Calculated properties

formula  case  method  remark  segregation energy at the most stable site, relative to the most stable site in bulk Mo (negative = bound) [eV]
Ti at the symmetric Σ9 (114)[1-10] tilt GB in Mo (bcc)  1.19 solute atoms per nm²  r2SCAN  this method missed its lab check  -0.26